Computed values

Within HSE06, the (010) surface of Ti2V2C3 (space group C2/m) (6.0 Å film) (remark: doubtful: it includes the strain energy of another functional's geometry) is found to have a specific surface energy of 3.49 J/m^2.
Within AM05, the W₂Co (101) surface (space group #140) (d_slab = 9.2 Å) (remark: doubtful: it includes the strain energy of another functional's geometry) is found to have a specific surface energy of 3.98 J/m^2.
Within HISS, the NiAs-type CoS (101̄0) surface (d_slab = 14.3 Å) (remark: doubtful: it includes the strain energy of another functional's geometry) is found to have a specific surface energy of 0.61 J/m^2.
Within r2SCAN+SOC, the TiMo₃ (010) surface (space group #65) (d_slab = 11.2 Å) is found to have a specific surface energy of 2.74 J/m^2.
the Zr₃SiN (100) surface (space group #63) (d_slab = 3.4 Å) was studied in LDA (remark: doubtful: it includes the strain energy of another functional's geometry), where its specific surface energy equals 2.22 J/m^2.
Within PET-OMat-S (machine-learned potential), the NbVSi (001) surface (space group #62) (d_slab = 3.9 Å) is found to have a specific surface energy of 2.61 J/m^2.
The (110) surface of BSi2As (space group I-42d) (7.2 Å film) was studied in PBEsol, where its specific surface energy equals 1.63 J/m^2.
the Ru₄Pt₃ (110) surface (space group #139) (d_slab = 9.5 Å) was studied in PBEsol, where its specific surface energy equals 3.01 J/m^2.
Within PBEsol, the (101) surface of Mo5Ir4Ni (space group P4/mmm) (10.8 Å film) is found to have a specific surface energy of 3.34 J/m^2.
the Ga₃BN₂P₂ (112̄0) surface (space group #156) (d_slab = 6.7 Å) was studied in HSE06 (remark: doubtful: it includes the strain energy of another functional's geometry), where its specific surface energy equals 0.44 J/m^2.
The (110) surface of Sc5NiAg4 (space group P4/mmm) (4.6 Å film) was studied in HSE06 (remark: doubtful: it includes the strain energy of another functional's geometry), where its specific surface energy equals 1.17 J/m^2.
Within HSE06, the (001) surface of Zr4Al (space group I4/m) (4.2 Å film) (remark: doubtful: it includes the strain energy of another functional's geometry) is found to have a specific surface energy of 1.44 J/m^2.
the UCoAs₂ (100) surface (space group #129) (d_slab = 5.9 Å) was studied in CHGNet 0.3.0 (machine-learned potential), where its specific surface energy equals 0.83 J/m^2.
Within PBEsol+SOC, the MnGaSn (001) surface (space group #139) (d_slab = 18.3 Å) is found to have a specific surface energy of 0.94 J/m^2.
Within MACE-MPA-0 (machine-learned potential), the LaYSbO₂ (100) surface (space group #107) (d_slab = 3.9 Å) is found to have a specific surface energy of 0.65 J/m^2.
Within mBEEF, the (100) surface of Sc2Ga3AlN6 (space group C2/m) (4.5 Å film) (remark: doubtful: it includes the strain energy of another functional's geometry) is found to have a specific surface energy of 2.33 J/m^2.